DFT results

Fe5Si3 (I4/mcm) by DFT (r2SCAN) → lowest Γ-point optical vibrational wavenumber 137 cm⁻¹, highest Γ-point phonon frequency without LO–TO splitting 624 cm⁻¹
TiFe3Ga2 (P-3m1) by DFT (r2SCAN) → mass density 7.47 g/cm3, energy relative to competing phases 113 meV/atom, cohesive energy per atom 4.21 eV per atom, DOS at EF 0.80 per eV per atom
stannite CuZn2InS4 (I-42m) by DFT (r2SCAN) → B0 76 GPa
MgIn2Sn2Sb2 (R-3m), (0001)-oriented surface by DFT (r2SCAN) → surface energy per unit area 0.4 J m⁻²
Fr2AgInF6 (Fm-3m) by HSEsol → ΔEf -2.5 eV per atom
TiCo6Ga (Fm-3m) by DFT (PBEsol) → net magnetic moment μ 0.8 Bohr magnetons per atom
LaMnFeCrN4 (Pmm2) by r²SCAN+rVV10 → largest atomic magnetic moment 3.11 μB, saturation magnetization 0.00 T, magnitude of the spin polarization at the Fermi level 0.00 %, energy change from FM to the most stable non-FM ordering -99 meV per magnetic atom
SrCoO(AsO4) (C2/c) by r²SCAN+U (remark: not an altermagnet) → current spin polarization P (maximized over direction) 0.00 %, maximum altermagnetic splitting ΔE_max 0.00 eV, average altermagnetic spin splitting 0.000 eV
Li2CoN (Immm) by DFT (PBEsol) → B0 76 GPa
ScTiFeCo3GaAl (R3m), (01-18)-oriented surface by DFT (r2SCAN) → surface energy per unit area 2.0 J m⁻²
Na2Be2Ni7ScAl12O36 (Pm) by DFT (r2SCAN) → modulus of rigidity 120 GPa, Young's modulus 300 GPa
MgZrSe3 (P21/m) by r²SCAN+rVV10 → ΔEf -1.5 eV per atom
TlGaSe2 (Cc), (111)-oriented surface by r²SCAN+rVV10 → surface energy per unit area 0.4 J m⁻²
Cs3Eu2Cl9 (P-3m1) by DFT (PBEsol) → f-electron excitation energy to the unoccupied bands in the Hubbard-I approximation 8.3 eV
LiSbN2 (R-3m) by DFT (r2SCAN) → net magnetic moment μ 0.0 Bohr magnetons per atom
Nb12MoSn3 (Pmmm), (114)-oriented surface by DFT (r2SCAN) → surface energy per unit area 2.2 J m⁻²
Ga2SiS5 (R-3m) by r²SCAN+rVV10 → net magnetic moment μ 0.0 Bohr magnetons per atom
CuMg3SbF5 (Amm2) by r²SCAN+rVV10 → ΔEf -2.6 eV per atom
TeO2F2 (P21/c) by r²SCAN+rVV10 → cell volume per atom 12 Å³/atom
Fe4Rh3Ir9 (P-42m) by DFT (r2SCAN) → net magnetic moment μ 0.0 Bohr magnetons per atom
MnFeGa2 (P4/mmm) by DFT (r2SCAN) → cell volume per atom 13 Å³/atom
BaMgSn2Se6 (P-31m) by DFT (r2SCAN) → cell volume per atom 31 Å³/atom
La3Nb2Ge2 (P4/nmm) by DFT (r2SCAN) → ΔEf -0.6 eV per atom
RbKS2 (P-62m) by r²SCAN+rVV10 → B0 21 GPa